Computed values

initially bare 4H-SiC(11-20) after adsorption of 11.2 HCl per nm², 1.07 nm² slab cell | r2SCAN+rVV10 (remark: a rebuilt layer, which a real surface needn't reach) | mean Bader charge before the modification (surface C bonded to 1 H of the added atoms): -2.79 e | mean Bader charge after the modification (surface C bonded to 1 H of the added atoms): -2.24 e | mean length of the intact back bonds to Si before the modification (surface C bonded to 1 H of the added atoms): 1.818 Å | mean length of the intact back bonds to Si after the modification (surface C bonded to 1 H of the added atoms): 1.858 Å
AlN in P63mc, N vacancy at the perfect screw dislocation in the basal plane, Burgers vector 1/3⟨11-20⟩, line along ⟨11-20⟩, core structure: shuffle set, in the middle of a six-membered ring, one defect per 12.4 Å of line | HSE06 on r2SCAN geometries (remark: not checked against measurements) | transition level above the bulk valence band (+3/+2, in the bulk): 0.89 eV | transition level above the bulk valence band (+2/+1, in the bulk): 0.97 eV | transition level above the bulk valence band (+1/0, in the bulk): 4.24 eV | transition level above the bulk valence band (0/-1, in the bulk): 4.75 eV | transition level above the bulk valence band (-1/-2, in the bulk): 5.41 eV
A-La2O3, germanium–nitrogen defect pair (GeLa–NO), charge +1, spin 1/2, on the O site with 4 La at a mean 2.39 Å, about C1 symmetry, nucleus: N with 1 Ge at 1.83 Å and 4 La at 2.61 to 3.26 Å, part of the defect and with the most spin | PBEsol on HSE06 geometries (remark: this charge is never the stable one; the sign means little, as η is near 1) | quadrupole coupling eQVzz/h of ¹⁴N: 3.71 MHz
m-HfO2(010) with TiN(001) top and bottom electrodes and 3.7 additional O atoms per nm², O atom (bonded to 2 Hf at 1.97 to 2.12 Å and 1 La at 2.25 Å; bonded to the added La; 4.4 Å into the monoclinic HfO2(010) from the electrode's outer plane) at La on Hf's site (2.8 Å into the monoclinic HfO2(010) from the electrode's outer plane) in a stack | PBEsol ΔSCF on r2SCAN geometries (remark: atoms' shifts narrowly missed their lab check; one small model of the interface) | core-level O 1s binding-energy shift (relative to the same atom without the defect): -0.46 eV | initial-state part of the O 1s shift (relative to the same atom without the defect): -0.39 eV | final-state (screening) part of the O 1s shift (relative to the same atom without the defect): -0.07 eV
one Bi atom on free-standing monolayer 1H-WS2 with O in place of one S of the upper face, where it lands from below | r2SCAN+rVV10 (remark: this method missed its lab check) | height above the sheet's mid-plane: -4.74 Å
Mg/Ta co-doped zinc-blende GaN (4.17% Mg and 2.08% Ta, as fractions of cation sites), stress-free, Ga45Mg2TaN48 SQS supercell, one configuration | PBEsol (remark: not checked against measurements) | energy relative to the wurtzite phase: 22.7 meV per formula unit
Cu3Sn in Pmmn, (100) surface, D0a structure, axes b < c < a, 16.4 Å slab, relaxed in the 1×1 cell, cut between atomic planes 1.35 Å apart, with Cu and Sn outermost on one side and Cu on the other, on the side cut with Cu and Sn outermost, for the outermost Sn atom | r2SCAN | outward displacement from the bulk site: 0.10 Å | lateral displacement from the bulk site: 0.05 Å | Bader charge: 0.22 e | shortest Sn-Cu distance: 2.655 Å
α-quartz GeO2, nitrogen substituting for oxygen (NO), μ_tot(q = +2) = 1 μB, μ_tot(q = +1) = 2 μB, q = +1 in a metastable atomic configuration | HISS (remark: it has rearranged away from the named sites; the same atoms are lower as another defect) | mass-weighted displacement ΔQ between the charge states (+2/+1): 8.46 amu^½ Å | largest displacement of an atom between the charge states (+2/+1): 0.45 Å